DFT-r2SCAN run on vanadium [Im-3m], in tension along [111], other stresses relaxed (remark: past the first instability in r2SCAN) finished: separation of the neighboring vanadium atoms pulled apart most under tensile loading to 27.5% strain = 3.293 Å, separation of the neighboring vanadium atoms pulled apart most under tensile loading to 30% strain = 3.358 Å, separation of the neighboring vanadium atoms pulled apart most under tensile loading to 32.5% strain = 3.422 Å, separation of the neighboring vanadium atoms pulled apart most under tensile loading to 35% strain = 3.487 Å, separation of the neighboring vanadium atoms pulled apart most under tensile loading to 37.5% strain = 3.551 Å, separation of the neighboring vanadium atoms pulled apart most under tensile loading to 40% strain = 3.616 Å